First-principles data

Compound & Case & Functional & Remark & Result \\
\hline
thermal ALD of iridium on the Ir(111) surface with (methylcyclopentadienyl)(1,5-cyclooctadiene)iridium(I), O2 and NH3 dosed in that order & doses: 10 Pa for 2 s then 100 Pa for 10 s then 100 Pa for 10 s, with 5 s purges, cod: 1,5-cyclooctadiene & a mean-field microkinetic model on optB88-vdW//rev-vdW-DF2 (worse than guessing on published processes) & this model missed its lab check; the model has no sink for the precursor's carbon, so any that stays limits growth; self-limited growth & net Ir deposition per ALD cycle at 300 °C 0.77 atoms/nm² \\
thermally activated atomic layer deposition of IrSi on the Si termination of IrSi(011) (unit cell with b < a < c) by alternating exposure to [Ir(Me-amd)(CO)2] and then SiH3N(CH3)2 & doses: 10 Pa for 2 s then 100 Pa for 10 s, with 5 s purges, Me-amd: N,N'-dimethylacetamidinate & a mean-field microkinetic model on r2SCAN+rVV10//rev-vdW-DF2 (worse than guessing on published processes) & this model missed its lab check; growth from the precursor alone may be false; the precursor already loosens a ligand as it lands; the model has no sink for the precursor's carbon, so any that stays limits growth; unlimited, CVD-like growth from an endless supply of gas, off the film's composition, with solid C favoured & net Ir deposition per ALD cycle at 400 °C 29 atoms/nm²; net Si deposition per ALD cycle at 400 °C 48 atoms/nm² \\